First-principles data

| Crystal | Space group | System | Theory | Remark | net unpaired spin inside the atomic Voronoi polyhedron [electrons] |
|---|---|---|---|---|---|
| Si | - | substitutional B atom complexed with a substitutional Zn atom, charge 0, spin 1/2, about Cs symmetry, nucleus: Si with 3 Si at 2.33 to 2.36 Å and 1 Zn at 2.34 Å, 4.02 Å from the atom with the most spin | r2SCAN on HSE06 geometries | the ground state is unsure; probably depends on the cell's size | 0.003 |
| 3C-SiC | F-43m | C-site vacancy, 3C polytype, charge +1, spin 1/2, about Cs symmetry, nucleus: Si with 3 C at 1.86 to 1.90 Å, with the most spin | PBEsol on HSE06 geometries | not a gapped ground state in this method | 0.074 |
| baddeleyite-type HfO2 | - | Li on the Hf site, charge -2, spin 1/2, about C1 symmetry, nucleus: Hf with 7 O at 2.03 to 2.22 Å, 2.14 Å from the atom with the most spin | r2SCAN on HSE06 geometries | this charge is never the stable one | -0.014 |